Crystal & Symmetry & measured & Functional & Rigidity modulus [GPa] & Young's modulus of elasticity [GPa] \\
\hline
GaAgSeS & No. 9 & - & r2SCAN+rVV10 & 17 & 46 \\
YPdAu2 & Pmmn & - & LDA & 50 & 135 \\
Li$_3$Cr$_2$VO$_6$ (lithium chromium vanadium oxide) & No. 12 & - & r2SCAN+U & 82 & 205 \\
RuNb8Mo3O32 & P1 & - & r2SCAN & 54 & 143 \\
K2Hg6Sn & P-3m1 & - & r2SCAN & 7 & 19 \\
Ba$_2$Cu$_5$Si$_4$ (barium copper silicide) & No. 12 & - & r2SCAN & 31 & 82 \\
PtCuPSe$_2$ & No. 36 & - & r2SCAN & 44 & 118 \\
PrAgSn & P63mc & - & r2SCAN & 41 & 104 \\
Ga$_5$AgSe$_4$S$_4$ & No. 111 & - & r2SCAN & 20 & 53 \\
ZnY$_6$Ge$_2$S$_{14}$ & No. 143 & - & r2SCAN & 29 & 76 \\
Ti-Mo compound TiMo$_5$ & No. 12 & - & r2SCAN & 102 & 270 \\
CaTeO3 & P21 & - & r2SCAN & 20 & 49 \\
Fe$_2$DySiC & No. 63 & - & r2SCAN & 84 & 211 \\
Ta-Nb-V-Ni compound TaNbV$_2$Ni$_2$ & No. 38 & - & r2SCAN & 89 & 234 \\
Al4B6O15 & R3 & - & r2SCAN+rVV10 & 81 & 196 \\
Ba$_3$OTe$_2$ & No. 129 & - & r2SCAN+rVV10 & 9 & 25 \\
wurtzite ZnO & P63mc & shear modulus = 45.6 GPa (polycrystal, 298 K), Young's modulus = 120 GPa (303 K) & r2SCAN+rVV10 & 40 & 111 \\
Y$_2$SnSb (yttrium tin antimonide) & No. 63 & - & r2SCAN+rVV10 & 38 & 95 \\
Ba-Ag-Tl compound BaAgTl$_3$ & No. 107 & - & r2SCAN & 14 & 37 \\
tetragonal inverse spinel magnesium orthostannate & - & - & r2SCAN & 75 & 192 \\
PbZrO4 & I41/a & - & r2SCAN+rVV10 & 45 & 125 \\
SrGaAlTe4 & P4/nbm & - & r2SCAN+rVV10 & 18 & 44 \\
Mn$_5$Ge (manganese germanide) & No. 65 & - & r2SCAN & 51 & 123 \\
Gd3NiSi2 & Pnma & - & r2SCAN & 42 & 107 \\